rhombohedral Pb7Se3Te4 [No. 166] (R-3m order with 43% unlike pairs) was studied in r2SCAN, where its relative energy E_rel (reference: R3m ordering) equals -0.446 meV per atom.